Simulation summary

Crystal & Space group & Case & Theory & Workfunction [eV] \\
\hline
Hf4MnOs2Ir & P4/mmm & (113) slab, no spin & r2SCAN & 4.1 \\
Ni3Pt2In2Ga8 & R-3m & (0001) slab, no spin & r2SCAN & 3.9 \\
VRe2 & I4/mmm & (110) slab & r2SCAN & 5.0 \\
NbWB & Cmcm & (150) slab & r2SCAN & 4.7 \\
Ta2MnCo3 & R-3m & (01-15) slab & r2SCAN & 4.6 \\
Cs3YRu4Si2P2 & Cmcm & (010) slab & r2SCAN+rVV10 & 2.1 \\
KCoGa5 & Cmcm & (010) slab, no spin & r2SCAN+rVV10 & 3.4 \\
HfGe & I4_1/amd & (112) slab & r2SCAN & 4.2 \\
Ni2Sn4Te & P-3m1 & (0001) slab, no spin & r2SCAN & 4.8 \\
Pt2NiAl & P4/mmm & (212) slab & r2SCAN & 4.8 \\
CeNi3 & Pmma & (011) slab, no spin & r2SCAN+rVV10 & 3.3 \\
Zr4NbGe3 & I4/mcm & (112) slab & r2SCAN & 3.6 \\
Mo3Ni11C2 & Cmmm & (010) slab, no spin & r2SCAN & 5.2 \\
PbYO & P4/nmm & (101) slab & r2SCAN & 3.6 \\
VCu & P4/nmm & (101) slab & r2SCAN & 3.5 \\
Mo3PtN & Pm-3m & (111) slab & r2SCAN & 4.9 \\
Ni3ZnGa2 & P6/mmm & (30-31) slab, no spin & r2SCAN & 4.5 \\
FeCo2B & Pnma & (210) slab & r2SCAN & 4.4 \\
MoB & Pnma & (001) slab & r2SCAN & 4.2 \\
Pd3S2 & R32 & (10-14) slab & RPBE & 5.2 \\
Y2Pd6B & R-3m & (10-11) slab & r2SCAN & 4.4 \\
Mg2Sn5Te8 & P-3m1 & (10-10) slab & r2SCAN & 4.9 \\
LaCoAl & P4/nmm & (001) slab & r2SCAN & 2.4 \\
Ni7PdSi8 & P-1 & (-111) slab, no spin & r2SCAN & 4.6 \\